DFT (r2SCAN) run on KNa8In4 (I4/mmm) finished: electrical resistivity due to phonon scattering at 300 K in the direction of highest conductivity (r²SCAN plus any spin-orbit coupling correction) = 8.83 micro-ohm cm
DFT (r2SCAN) run on Sr2YO3 (Immm) finished: electrical resistivity due to phonon scattering at 300 K in the direction of highest conductivity (r²SCAN plus any spin-orbit coupling correction) = 25.76 micro-ohm cm
DFT (r2SCAN) run on YZr4N4 (I4/m) finished: electrical resistivity due to phonon scattering at 300 K in the direction of highest conductivity (r²SCAN plus any spin-orbit coupling correction) = 25.29 micro-ohm cm
DFT (r2SCAN) run on Sc4Ru3Ga (R-3m) finished: electrical resistivity due to phonon scattering at 300 K in the direction of highest conductivity (r²SCAN plus any spin-orbit coupling correction) = 19.05 micro-ohm cm
DFT (r2SCAN) run on EuGe2-type CaSi2 finished: electrical resistivity due to phonon scattering at 300 K in the direction of highest conductivity (r²SCAN plus any spin-orbit coupling correction) = 20.42 micro-ohm cm
DFT (r2SCAN) run on B20 PdGa finished: electrical resistivity due to phonon scattering at 300 K in the direction of highest conductivity (r²SCAN plus any spin-orbit coupling correction) = 14.58 micro-ohm cm
DFT (r2SCAN) run on Rh4Ge3As (Pm) finished: electrical resistivity due to phonon scattering at 300 K in the direction of highest conductivity (r²SCAN plus any spin-orbit coupling correction) = 19.60 micro-ohm cm
DFT (r2SCAN) run on Sc8N5 (R-3m), spin-orbit: if heavy finished: electrical resistivity due to phonon scattering at 300 K in the direction of highest conductivity (r²SCAN plus any spin-orbit coupling correction) = 20.30 micro-ohm cm, r2SCAN electrical resistivity anisotropy ratio (max/min, including any SOC correction) = 2.71, r2SCAN Ziman electron-phonon resistivity at 77 K, SOC-corrected where applicable = 1.24 micro-ohm cm, temperature coefficient of the phonon-limited resistivity at 300 K (r2SCAN, with any spin-orbit correction) = 0.464 % per K, Drude relaxation time at 300 K (r2SCAN, with any spin-orbit correction) = 16.7 fs, unscreened free-carrier plasma energy (r2SCAN meta-GGA, any SOC correction included) = 3.37 eV
DFT (r2SCAN) run on Sc2BC2 (I4/mmm) finished: electrical resistivity due to phonon scattering at 300 K in the direction of highest conductivity (r²SCAN plus any spin-orbit coupling correction) = 11.97 micro-ohm cm
DFT (r2SCAN) run on Ti2Ni3Cu3 (R32) finished: electrical resistivity due to phonon scattering at 300 K in the direction of highest conductivity (r²SCAN plus any spin-orbit coupling correction) = 27.44 micro-ohm cm
DFT (r2SCAN) run on TbCoSi2 (Cmcm) finished: electrical resistivity due to phonon scattering at 300 K in the direction of highest conductivity (r²SCAN plus any spin-orbit coupling correction) = 16.30 micro-ohm cm
DFT (r2SCAN) run on AlB2-type VB2 (P6/mmm) finished: electrical resistivity due to phonon scattering at 300 K in the direction of highest conductivity (r²SCAN plus any spin-orbit coupling correction) = 6.42 micro-ohm cm
DFT (r2SCAN) run on Zr2MoIn (P4/mmm) finished: electrical resistivity due to phonon scattering at 300 K in the direction of highest conductivity (r²SCAN plus any spin-orbit coupling correction) = 29.98 micro-ohm cm
DFT (r2SCAN) run on TiGaAl2 (P4/mmm), spin-orbit: if heavy finished: electrical resistivity due to phonon scattering at 300 K in the direction of highest conductivity (r²SCAN plus any spin-orbit coupling correction) = 13.49 micro-ohm cm, r2SCAN electrical resistivity anisotropy ratio (max/min, including any SOC correction) = 1.06, r2SCAN Ziman electron-phonon resistivity at 77 K, SOC-corrected where applicable = 1.46 micro-ohm cm, temperature coefficient of the phonon-limited resistivity at 300 K (r2SCAN, with any spin-orbit correction) = 0.390 % per K, Drude relaxation time at 300 K (r2SCAN, with any spin-orbit correction) = 9.5 fs, unscreened free-carrier plasma energy (r2SCAN meta-GGA, any SOC correction included) = 6.05 eV
DFT (r2SCAN) run on CaNiSiN (P4/nmm) finished: electrical resistivity due to phonon scattering at 300 K in the direction of highest conductivity (r²SCAN plus any spin-orbit coupling correction) = 22.31 micro-ohm cm
DFT (r2SCAN) run on La6N5 (P-3m1), spin-orbit: if heavy finished: electrical resistivity due to phonon scattering at 300 K in the direction of highest conductivity (r²SCAN plus any spin-orbit coupling correction) = 76.17 micro-ohm cm, r2SCAN electrical resistivity anisotropy ratio (max/min, including any SOC correction) = 6.99, phonon-limited electrical resistivity at 77 K from the Ziman formula = 14.90 micro-ohm cm, temperature coefficient of the phonon-limited resistivity at 300 K (r2SCAN, with any spin-orbit correction) = 0.379 % per K, Drude relaxation time at 300 K (r2SCAN, with any spin-orbit correction) = 7.9 fs, unscreened free-carrier plasma energy (r2SCAN meta-GGA, any SOC correction included) = 2.40 eV
DFT (r2SCAN) run on Nb13In3 (Amm2) finished: electrical resistivity due to phonon scattering at 300 K in the direction of highest conductivity (r²SCAN plus any spin-orbit coupling correction) = 68.20 micro-ohm cm
DFT (r2SCAN) run on CaAg2Si2 (I4/mmm) finished: electrical resistivity due to phonon scattering at 300 K in the direction of highest conductivity (r²SCAN plus any spin-orbit coupling correction) = 6.79 micro-ohm cm
DFT (r2SCAN) run on Sc6CN2 (C2/m) finished: electrical resistivity due to phonon scattering at 300 K in the direction of highest conductivity (r²SCAN plus any spin-orbit coupling correction) = 20.09 micro-ohm cm
DFT (r2SCAN) run on Sc2Rh6B (Fm-3m) finished: electrical resistivity due to phonon scattering at 300 K in the direction of highest conductivity (r²SCAN plus any spin-orbit coupling correction) = 11.80 micro-ohm cm
DFT (r2SCAN) run on Ca2Ru2Al (Immm), spin-orbit: if heavy finished: electrical resistivity due to phonon scattering at 300 K in the direction of highest conductivity (r²SCAN plus any spin-orbit coupling correction) = 7.92 micro-ohm cm, r2SCAN electrical resistivity anisotropy ratio (max/min, including any SOC correction) = 9.90, r2SCAN Ziman electron-phonon resistivity at 77 K, SOC-corrected where applicable = 3.04 micro-ohm cm, temperature coefficient of the phonon-limited resistivity at 300 K (r2SCAN, with any spin-orbit correction) = 0.356 % per K, Drude relaxation time at 300 K (r2SCAN, with any spin-orbit correction) = 13.4 fs, unscreened free-carrier plasma energy (r2SCAN meta-GGA, any SOC correction included) = 4.69 eV
DFT (r2SCAN) run on CrB-type ScSi (Cmcm), spin-orbit: if heavy finished: electrical resistivity due to phonon scattering at 300 K in the direction of highest conductivity (r²SCAN plus any spin-orbit coupling correction) = 8.71 micro-ohm cm, r2SCAN electrical resistivity anisotropy ratio (max/min, including any SOC correction) = 5.42, r2SCAN Ziman electron-phonon resistivity at 77 K, SOC-corrected where applicable = 1.43 micro-ohm cm, temperature coefficient of the phonon-limited resistivity at 300 K (r2SCAN, with any spin-orbit correction) = 0.411 % per K, τ_Drude(300 K) = 17.2 fs, ħω_p (r²SCAN) = 4.01 eV
DFT (r2SCAN) run on Ti3Ni4P4 (Immm), spin-orbit: if heavy finished: electrical resistivity due to phonon scattering at 300 K in the direction of highest conductivity (r²SCAN plus any spin-orbit coupling correction) = 41.02 micro-ohm cm, r2SCAN electrical resistivity anisotropy ratio (max/min, including any SOC correction) = 1.47, r2SCAN Ziman electron-phonon resistivity at 77 K, SOC-corrected where applicable = 4.96 micro-ohm cm, temperature coefficient of the phonon-limited resistivity at 300 K (r2SCAN, with any spin-orbit correction) = 0.393 % per K, Drude relaxation time at 300 K (r2SCAN, with any spin-orbit correction) = 13.2 fs, unscreened free-carrier plasma energy (r2SCAN meta-GGA, any SOC correction included) = 2.77 eV
DFT (r2SCAN) run on Sc4InN3 (P6_3/mmc) finished: electrical resistivity due to phonon scattering at 300 K in the direction of highest conductivity (r²SCAN plus any spin-orbit coupling correction) = 10.68 micro-ohm cm